Calculated properties

cubic BP, point defect La(B), charge state 0, optimized geometry with off-center La | HSE06 (remark: from a small supercell, whose images affect the defect strongly) | length of each of the 3 shortest La–P contacts, counting neighbors of La and of its unrelaxed position: 2.56 Å | length of each of the 2 shortest La–B contacts, counting neighbors of La and of its unrelaxed position: 2.70 Å | lanthanum–phosphorus separation for the 4th closest P in the combined coordination environment of La and its unrelaxed site: 2.75 Å